MoSeS (molybdenum sulfoselenide) in P-3m1, #164, sheet, 4L; PET-MAD-S 1.6+D3(BJ) (machine-learned potential); cleavage energy: 0.48 J m-2